First-principles data

At the GGA-PBEsol level, zinc-blende GaAs (F-43m) shows a B_0 of 68 GPa. Measurements on it find a bulk modulus of 75 GPa (cubic).